Computed values

| compound | case | method | remark | initial-state shift in the 1s binding energy of one oxygen atom caused by the defect centered 3.5 Å away [eV] | initial-state shift in the 2p binding energy of one silicon atom caused by the defect centered 3.6 Å away [eV] | defect-induced initial-state O 1s binding-energy shift averaged over 2 atoms 3.6 Å from the defect center [eV] | initial-state shift in the 1s binding energy of one oxygen atom caused by the defect centered 3.8 Å away [eV] | initial-state shift in the 1s binding energy of one oxygen atom caused by the defect centered 4.0 Å away [eV] | initial-state shift in the 2p binding energy of one silicon atom caused by the defect centered 4.0 Å away [eV] |
|---|---|---|---|---|---|---|---|---|---|
| ZrO2/SiO2 on Si(001) | interstitial H (charge -1; 2.7 Å into the amorphous SiO2 from the SiO2/ZrO2 interface nearest the channel's upper face; nearest its centre are H at 0.0 Å, Zr at 1.8 Å and O at 2.7 Å) in a stack | PBEsol on HSE06 geometries | atoms' shifts narrowly missed their lab check; one small model of the interface | -0.44 | -0.15 | -0.14 | -0.09 | -0.07 | -0.01 |